Simulation summary

Crystal, Symmetry, System, Functional, Remark, Result
TiN, "Fm-3m, no. 225", "random distribution of S on the N sublattice, concentration 24% on the nitrogen sublattice, 12.0 per 100 sites overall", DFT-PBEsol, -, "atomic RMSD from ideal lattice sites 0.22 Å; largest eigenvalue of the strain tensor relative to the volume-matched perfect crystal, in any cell, accurate to within 2 points 0.8 %"
V_S + H near the interface of amorphous HfO2 on single-layer MoS2, -, at a depth of 1.5 Å in single-layer MoS2 from interface 1, TASK, one site in one model; the passivant doesn't stay bonded at the defect; a broken-symmetry spin state; its depth differs with its charge; the same calculation in HSE06 missed its lab check, "trap energy above the valence band of 1L MoS2, 0/-1 transition 1.74 eV"
one H substituting for O in amorphous Ga-Sn-Zn oxide (Ga:Sn:Zn = 1:2:4), -, "Fermi level at the conduction band minimum (CBM), statistics over 6 possible electron trap sites", DFT-HSE06, a learned potential made the glass; not checked against measurements, share of sites most stable in charge state +1 100 %
a 3-atom Re cluster on Cu(111), -, "lowest form found, unreacted with the surface", r²SCAN+rVV10, this method missed its lab check, cluster binding energy per atom vs. separated adatoms on the surface (positive = bound) 1.82 eV; energy cost of splitting off one atom as an isolated adatom 3.05 eV; energy per metal atom referenced to the bulk phase of the metal 3.01 eV; E_b = (E_slab + n E_atom − E_cluster/slab)/n 4.95 eV
HCl_ads + O_ads -> OH_ads + Cl_ads on RuAl(110) (mixed Al/Ru-terminated), -, -, rev-vdW-DF2, not checked against measurements, "energy change of the surface reaction, each species adsorbed on its own -1.04 eV"
splitting of surface-bound SiH2I2 into surface-bound SiHI2 and H on the Co/Si-terminated (100) face of CoSi already carrying 8.5 adsorbed chlorine atoms per square nanometer, -, periodic surface cell of 1.17 square nanometres, harmonic transition-state theory on RPBE//rev-vdW-DF2, "the surface itself rearranges; the layer rearranges into a higher form than its reference, and a lower one may exist", log10 of the backward rate constant in site⁻¹ s⁻¹ at 300 °C and unit coverages 7.6
bare Al(111) surface, -, "band of the antisymmetric C-H stretch of CH3 bonded to Si (the higher in wavenumber of 2 such; 2 modes per cell) at the reacting site after the step SiMe3(NMe2) → SiMe3* + NMe2*, slab model with a cell area of 1.1 nm²", r²SCAN+rVV10, the product may have lower forms, average bond length for the stretching mode 1.092 Å; bond-projected interatomic force constant in Cartesian coordinates 30.6 eV/Å²
rearranged amorphous SiO2 with free OH groups after adsorption of 4.1 HCl/nm², -, "removal of one surface atom as SiCl4(g), in-plane supercell area: 1.45 nm2", HSE06//r²SCAN+rVV10, "not checked against measurements; a rebuilt layer, which a real surface needn't reach; an upper bound; one patch of a glass that a learned potential made", "energy required for removal at the least strongly held site found, any ligands being taken from the surface 0.70 eV"
Ge, -, "Au at a substitutional site (Au_{Ge}), at the measured lattice, charge -2, spin 1/2, about Cs symmetry, nucleus: Ge with 4 Ge at 2.45 to 2.46 Å, 7.94 Å from the atom with the most spin, mean of 2 alike", DFT-HSE06, sensitive to the k-mesh; the isotropic part lacks core polarization, ⁷³Ge Fermi contact hyperfine interaction -8.91 MHz; anisotropic ⁷³Ge hyperfine coupling constant b (A∥ = a + 2b) -1.38 MHz
silver at a coherent Σ3 (111)[1-10] twin boundary in face-centered cubic rhodium, -, "occupying Rh lattice sites, 1.33 solutes per nm²", PBEsol + Landauer transport, the same calculation in r2SCAN missed its lab check on pure metals' clean boundaries; may not be converged, segregation-induced change in GB specific resistance 0.0539 fΩ m²; specific resistance (resistance × area) 0.132 fΩ m²; average electron reflection coefficient 22.5 %; area-normalized Landauer conductance 1.704 ×10¹⁵ S/m²
fluorinated bixbyite In2O3(111) with 3.4 F/nm², -, "ligand transfer F* + Al(CH3)3 → CH3* + AlF(CH3)2, which hands CH3 to a top In atom (originally bonded to 3 O and 3 F; already with 1 CH3 in place of as many F), in-plane supercell area: 1.78 nm2", ωB97M-V//r²SCAN+rVV10, not checked against measurements; other bonds change too, "overall reaction energy, separated reactants to separated products -0.19 eV; energy of the adsorbed products relative to the separated reactants, before desorption -2.72 eV; E_des of the gaseous product 2.53 eV"
diamond cubic Si, Fd-3m, "Ir on Si's site, net spin 1 μB at charge 0 and 0 μB at charge -1", DD-r²SCAN, "such barriers missed their lab check, and real ones can be far lower", "Marcus electron-capture barrier, q = 0 0.00 eV; Marcus barrier for hole capture in charge state -1 1.10 eV"
AlSb, -, Rh dopant on an Al site (Rh_{Al}), DFT-HSE06, "unreliable, as a larger cell changes the relaxation energy greatly", "relaxation energy E_rel (electron capture, initial charge 0) 0.17 eV; mean phonon energy of the q → q − 1 electron-capture transition with q = 0 24 meV"
HfZrO4, "Pc, no. 7", "F dopant on an O site paired with a F dopant on an O site (F_{O}–F_{O}), polar orthorhombic phase, Hf and Zr in alternate (001) planes, charge -1, spin 1/2, on the O site with 1 Hf and 2 Zr at a mean 2.11 Å and the O site with 1 Hf and 2 Zr at a mean 2.11 Å, about C1 symmetry, nucleus: Zr with 5 O at 2.17 to 2.80 Å and 2 F at 2.20 to 2.32 Å, with the most spin", PBEsol on HSE06 geometries, this charge is never the stable one, spin density integrated over the atom's Voronoi cell 0.367 electrons
the reaction Ir(MeCp)(chd)* → Ir(cyclo[CH2CHCHCHCHCH])(MeCp)* + H* on Ir(211) precovered with 1.6 (MeCp) per nm², -, "1.82 nm² cell, chd: 1,3-cyclohexadiene", rev-vdW-DF2, -, "C–H distance in the transition state, breaking bond 1.49 Å; magnitude of the TS imaginary frequency with the slab atoms held fixed 832 cm^-1; q_Bader(ads) at the TS -0.37 e; ZPE difference between transition state and initial state -0.11 eV"
zinc-blende AlP, -, "F dopant on a P site (F_{P}), neutral, F relaxed off-center, resembling a vacancy-interstitial pair", r²SCAN + T-matrix, not checked against measurements, "lowest resonance frequency of phonon scattering from scattering phase shifts, sharp and broad resonances alike 6.5 THz"
clean (-111)-oriented monoclinic HfO2 surface, -, "C atom (bonded to 3 H and Al; C-Al 1.99 Å) of intact adsorbed AlMe3, θ = 0.76 nm⁻²", r²SCAN+rVV10, -, C–H bond length 1.10 Å; z coordinate relative to the highest non-hydrogen atom of the slab without adsorbate 1.8 Å
GaAs, -, "S dopant on an As site paired with a Si dopant on an As site (S_{As}–Si_{As}), charge 0, atom: Si with 4 Ga at 2.37 to 2.39 Å, part of the defect", DFT-r2SCAN, -, QTAIM atomic charge of Si in the ground state -0.08 e
a-CaMgSi2O6, -, "reaction Ca-O + NH3 → Ca-NH2 + H-O of one molecule with one Ca-O bond, at one 2.38 Å bond chosen for a low-lying TS, where the attacked Ca has 5 O neighbors and the leaving O has 1 Si and 3 Ca, at 112°, 118° and 136° to the bond", rev-vdW-DF2 on r²SCAN+rVV10 geometries, not checked against measurements; a learned potential made the glass; other bonds change too; the search is unsure in glasses with a metal, pre-reaction complex (PRC) formation energy from the free gas molecule and the empty glass host 0.18 eV
HCO adsorbed on Ru(0001) precovered with 2.0 CH2CHCHCH2 per nm², -, 1.02 nm² cell, optB88-vdW//rev-vdW-DF2, the same calculation in rev-vdW-DF2 missed its lab check on clean surfaces; an adsorbed state may be short-lived, "energy of formation from CH4(g), H2O(g) and H2(g) 0.97 eV"
4H-SiC, -, "B dopant on a C site paired with a vanadium dopant on a Si site, lowest-energy structure taken separately for each charge", DD-r²SCAN, the pair may not be bound; not checked against measurements, "lowest principal value of the elastic dipole tensor for q = -2, E_F = E_VBM (positive = expansive) 14.2 eV; middle eigenvalue of the elastic dipole tensor, charge state -2, E_F at the valence band maximum (positive for lattice expansion) 17.3 eV; largest elastic dipole eigenvalue at charge -2, Fermi energy at the valence-band maximum (positive if the lattice expands) 17.3 eV"
adsorbed Zn monomer at a type-B step (triangular microfacet) on Ti(0001), -, -, RPBE, -, "total-energy difference, adatom at the base of the step minus adatom on the terrace -0.314 eV"
rutile SnO2, P42/mnm, "Ta on Sn's site, in its lowest form at each charge", DD-r²SCAN, not checked against measurements, "ΔV_rel (q = +1, E_F = E_V) -2.0 Å³; defect relaxation volume in charge state +1 at E_F = E_CBM 6.6 Å³; dE_f/dε_∥ ((001) biaxial strain, tension positive, charge state +1, E_F = E_VBM) 31 meV/%; formation energy strain slope, uniaxial tension ∥ [100], q = +1, E_F − E_VBM = 0 6 meV/%"
a-In–Ga–Zn–O with cation ratio In:Ga:Zn = 1:3:6, -, "Ga atom (bonded to 4 O; 3.89 Å from the defect) at interstitial H (charge -1; as H on metal; nearest metals Zn at 1.6 Å, Zn at 1.7 Å, Zn at 2.8 Å, Zn at 2.8 Å and Ga at 2.9 Å)", DFT-r2SCAN, "not checked against measurements; a learned potential made the glass; usually not the lowest form at this charge; includes a lasting rearrangement of the glass; without the cell's charged background, about 0.2 eV higher per unit of positive charge; with the core hole its sign may differ", initial-state Ga 1s core-level shift (CLS) from the mean Ga binding energy in the defect-free film -0.05 eV; initial-state Ga 1s core-level binding energy shift relative to the same atom in the defect-free structure -0.01 eV
amorphous Al2O3 film on amorphous InGaZnO4, -, In atom (bonded to 4 O at 2.11 to 2.21 Å; 2.6 Å from the defect's centre; 0.4 Å into the amorphous Al2O3 from the interface) at an O vacancy with added 2 F (charge 0; 2.3 Å into the amorphous Al2O3 from the interface) in a stack, r²SCAN ΔSCF on HSE06 geometries, atoms' shifts narrowly missed their lab check; one small model of the interface; the band offset between the layers probably has the wrong sign, In 3d binding energy shift relative to the average inside the defect-free amorphous InGaZnO4 0.67 eV
gaseous WS2, -, name: tungsten disulfide, binary-encounter-Bethe (BEB) theory on G0W0 levels//ωB97X-D3(BJ), not checked against measurements; a ground state's spin is unsure, total ionisation cross section σ_ion for 70 eV electrons 14.0 Å²; total ionisation cross section σ_ion for 100 eV electrons 13.0 Å²; total ionisation cross section σ_ion for 200 eV electrons 9.71 Å²; total ionisation cross section σ_ion for 500 eV electrons 5.45 Å²; total ionisation cross section σ_ion for 1000 eV electrons 3.25 Å²
wurtzite AlN, P63mc, "Na on Al's site, charge +2, spin 1, about C3v symmetry, nucleus: Al with 4 N at 1.89 Å, 6.08 Å from the atom with the most spin", DD-PBE0 on HSE06 geometries, the ground state is unsure; may be spin-contaminated, e²qQ/h of ²⁷Al 0.59 MHz; spin density integrated over the atom's Voronoi cell 0.004 electrons
hydroxylated w-ZnO(0001) with a bridging OH coverage of 5.6 nm⁻², -, "C atom (bonded to 3 H and N; C-N 1.45 Å; one of 4 alike) of intact adsorbed Hf(NMe2)4, θ = 0.92 nm⁻²", r²SCAN on r²SCAN+rVV10 geometries, the slab has an unscreened polarization field; a bond of the surface opens, Q_Bader of C (ground state) 0.35 e; Bader charge of C with the core hole (hole charge included) -0.75 e; increase in the adsorbate's Bader electron population with the core hole (an overestimate of the charge transfer) 0.17; difference between the highest and lowest initial-state C 1s shifts of like atoms 0.12 eV
gas-phase ligand exchange Co(acac)2 + SiH2Cl2 → Co(acac)Cl + SiH2ClOC(CH3)(CHC(CH3)(O)), -, acac: acetylacetonate, ωB97X-D3(BJ), -, "entropy of activation ΔS‡ at 298 K and 1 bar for the quartet path, measured from the separated reactants -186.6 J/(mol K); ΔZPE‡ (quartet path, from separated reactants) 5.8 kJ mol⁻¹"
NiAl, "Pm-3m, no. 221", F at a vacancy of Ni near Ni on Al's site, LAK + defect scattering theory, not checked against measurements; another form has nearly the same energy, "residual resistivity increase per at.% of defects, dilute limit 15.1 μΩ cm per at.%"
gaseous AlH(NHtBu), -, name: (tert-butylamido)hydridoaluminium, G0W0@ωB97X-D3(BJ)//ωB97X-D3(BJ), not checked against measurements, "binding energy of occupied level 1, counted from the highest, with levels of like energy grouped 7.7 eV; binding energy of occupied level 2, counted from the highest, with levels of like energy grouped 9.1 eV; binding energy of occupied level 3, counted from the highest, with levels of like energy grouped 11.1 eV; binding energy of occupied level 4, counted from the highest, with levels of like energy grouped 11.4 eV; binding energy of occupied level 5, counted from the highest, with levels of like energy grouped 12.0 eV; binding energy of occupied level 6, counted from the highest, with levels of like energy grouped 12.2 eV"
a-Si3N4 whose surface holds 4.3 F and 4.3 NH per nm², -, "B atom (bonded to 3 Cl, and to N of the surface) of intact adsorbed BCl3, θ = 0.86 nm⁻²", r²SCAN on r²SCAN+rVV10 geometries, "one small patch, and a learned potential made the glass; the surface is metastable, as it has a lower form", Q_Bader of B (ground state) 2.09 e; Bader charge of B with the core hole (hole charge included) 0.75 e; increase in the adsorbate's Bader electron population with the core hole (an overestimate of the charge transfer) 0.54